Computed values

Calculations on CaLaPdZn2 (space group Imm2) with HSE06 hybrid DFT (remark: without LO-TO splitting) yield a highest zone-center phonon frequency of 222 cm⁻¹. Calculations on CaYCuZn (space group F-43m) with HSE06 hybrid DFT (remark: without LO-TO splitting) yield a highest zone-center phonon frequency of 201 cm⁻¹. With MACE-MPA-0 (machine-learned potential), we obtain for Pd2In3 (space group P-3m1) (uniaxial [0001] strain of +2.4%) (remark: without LO-TO splitting) a highest zone-center phonon frequency of 152 cm⁻¹. Calculations on CdCuSi (space group F-43m) with DFT-LDA (remark: without LO-TO splitting) yield a highest zone-center phonon frequency of 276 cm⁻¹. Calculations on HfReSn2S8 (space group C2/m) with DFT (PBEsol) (remark: without LO-TO splitting) yield a highest zone-center phonon frequency of 357 cm⁻¹. Calculations on Sr2LaTaSe6 (space group R-3) with PET-OMat-S (machine-learned potential) (remark: without LO-TO splitting) yield a highest zone-center phonon frequency of 232 cm⁻¹. With SevenNet-l3i5 (machine-learned potential), we obtain for PdZnSb2 (space group P-3m1) (remark: without LO-TO splitting) a highest zone-center phonon frequency of 172 cm⁻¹. With DFT (PBEsol), we obtain for GaBAs2 (space group P-4m2) (under an applied pressure of 12 GPa) (remark: without LO-TO splitting) a highest zone-center phonon frequency of 666 cm⁻¹.